Simulation summary

According to DFT-r2SCAN, Rb4Cu3AuO8 in Cm has a RbCuO2–RbAuO2 mixing energy (Cmcm endmembers as reference) of 5.266 meV per atom.
According to OFR2, Rb4CuAu3O8 in Cm (remark: doubtful: it includes the strain energy of another functional's geometry) has a RbCuO2–RbAuO2 mixing energy (Cmcm endmembers as reference) of 5.158 meV per atom.